Calculated properties

[r2SCAN+rVV10] KSrBi (space group Pnma, no. 62): formation energy from the elements = -0.88 eV per atom